Calculated properties

With DFT (PBE), we obtain for Ru3Ni (space group P-6m2, No. 187) (under biaxial strain of +2% in the (0001) plane) a strain normal to the (0001) plane of -1.172 %. Calculations on 6H-silicon carbide (space group P6_3mc, No. 186) (under biaxial strain of +3% in the (0001) plane) with DFT (PBEsol) yield a strain normal to the (0001) plane of -0.590 %.